formula, space group, theory, remark, me* [m_0]
monoclinic strontium calcium lead selenide (Sr2CaPbSe4), "P2/m, no. 10", r2SCAN, doubtful, 0.32
monoclinic potassium iron aluminum hydride (KFeAlH6), "C2, no. 5", r2SCAN, -, 1.44
monoclinic barium strontium telluride (BaSr2Te3), "C2/c, no. 15", PBEsol, doubtful, 0.35
monoclinic AsS2, "C2, no. 5", r²SCAN+D3(BJ), -, 1.29
monoclinic Be3S2Se, "C2/m, no. 12", r²SCAN+D3(BJ), doubtful, 0.52
rhombohedral AsHgP, "R3m, no. 160", r2SCAN, -, 0.25
rhombohedral cesium potassium osmium fluoride (CsKOs2F12), "R-3m, no. 166", LDA, doubtful, 4.83
trigonal rubidium chromium selenide (RbCrSe2), "P-3m1, no. 164", optB86b-vdW+U+SOC, -, 0.42